First-principles data

r2SCAN meta-GGA gives Ga6InSc5 (Immm) a volume of 18.9 Å³ per atom.
r²SCAN+rVV10 predicts that InScNiTe3 (Cmcm) has a formation energy of -0.67 eV per atom.
r²SCAN+rVV10 predicts that Sb6O5F8 (P1) has a shear modulus of 8.0 GPa, a Young's modulus of 20.9 GPa, a Poisson ratio of 0.31, a density of 4.98 g/cm³, a hydrostatic bulk modulus of 15.2 GPa and a universal anisotropy index of 4.6.
r2SCAN meta-GGA predicts that InPd9Sb2 (P4/mmm) has a formation energy of -0.43 eV per atom.